First-principles data

hexagonal ZnSe, Zn-site Ta, 12.5% Ta-doped by DD-r²SCANH -> computed widest DOS gap near the Fermi level E_F 1.200 eV, total spin moment m_s of the cell 3 μ_B, maximum atom-resolved spin moment 1.591 μ_B [experimental value: undoped ZnSe (hexagonal, P63mc): band gap 2.79 eV]